Computed values

| formula | symmetry | expt. | theory | result |
|---|---|---|---|---|
| Cu3SbSe4 | I-42m | linear thermal expansion coefficient = 12.4 10⁻⁶/K (300 K) | DFT (r2SCAN) | mean linear thermal expansion (100 K) 6.5 ppm/K; mean linear thermal expansion (200 K) 10.0 ppm/K; mean linear thermal expansion (300 K) 11.0 ppm/K; mean linear thermal expansion (400 K) 11.4 ppm/K; mean linear thermal expansion (500 K) 11.6 ppm/K; mean linear thermal expansion (700 K) 11.9 ppm/K |
| calcite-type CoCO3 | - | - | r²SCAN+U | mean linear thermal expansion (100 K) 4.4 ppm/K; mean linear thermal expansion (200 K) 8.6 ppm/K; mean linear thermal expansion (300 K) 10.2 ppm/K; mean linear thermal expansion (400 K) 11.0 ppm/K; mean linear thermal expansion (500 K) 11.5 ppm/K; mean linear thermal expansion (700 K) 12.0 ppm/K |
| Sr2NbN3 | C2/c | - | DFT (r2SCAN) | mean linear thermal expansion (1000 K) 10.8 ppm/K; mean linear thermal expansion (1300 K) 10.9 ppm/K |
| ScRh3 | Pm-3m | - | DFT (r2SCAN) | mean linear thermal expansion (100 K) 6.5 ppm/K; mean linear thermal expansion (200 K) 9.1 ppm/K; mean linear thermal expansion (300 K) 9.8 ppm/K; mean linear thermal expansion (400 K) 10.0 ppm/K; mean linear thermal expansion (500 K) 10.2 ppm/K; mean linear thermal expansion (700 K) 10.4 ppm/K |
| Ca3Cr2Si3O12 | Ia-3d | - | r²SCAN+U | mean linear thermal expansion (1000 K) 9.0 ppm/K; mean linear thermal expansion (1300 K) 9.1 ppm/K |
| fcc Cu | - | - | DFT (r2SCAN) | mean linear thermal expansion (1000 K) 15.7 ppm/K |
| CuGeAsSe | R3m | - | DFT (r2SCAN) | mean linear thermal expansion (100 K) 4.8 ppm/K; mean linear thermal expansion (200 K) 8.2 ppm/K; mean linear thermal expansion (300 K) 9.1 ppm/K; mean linear thermal expansion (400 K) 9.5 ppm/K; mean linear thermal expansion (500 K) 9.7 ppm/K; mean linear thermal expansion (700 K) 9.9 ppm/K |
| gamma-MoC | P-6m2 | MoC (phase not stated): linear thermal expansion coefficient = 5.95 10⁻⁶/K (273 to 1073 K) | DFT (r2SCAN) | mean linear thermal expansion (100 K) 1.0 ppm/K; mean linear thermal expansion (200 K) 2.8 ppm/K; mean linear thermal expansion (300 K) 4.0 ppm/K; mean linear thermal expansion (400 K) 4.7 ppm/K; mean linear thermal expansion (500 K) 5.1 ppm/K; mean linear thermal expansion (700 K) 5.5 ppm/K |
| CdI2-type SnSe2 | - | - | r²SCAN+rVV10 | mean linear thermal expansion (100 K) 8.7 ppm/K; mean linear thermal expansion (200 K) 10.6 ppm/K; mean linear thermal expansion (300 K) 11.0 ppm/K; mean linear thermal expansion (400 K) 11.2 ppm/K; mean linear thermal expansion (500 K) 11.2 ppm/K; mean linear thermal expansion (700 K) 11.3 ppm/K |
| r-BS | - | - | r²SCAN+rVV10 | mean linear thermal expansion (1000 K) 8.3 ppm/K; mean linear thermal expansion (1300 K) 8.4 ppm/K |
| chalcopyrite ZnSiAs2 | I-42d | - | DFT (r2SCAN) | mean linear thermal expansion (1000 K) 7.5 ppm/K; mean linear thermal expansion (1300 K) 7.5 ppm/K |
| AgBaAs | P63/mmc | - | r²SCAN+rVV10 | mean linear thermal expansion (1000 K) 14.7 ppm/K |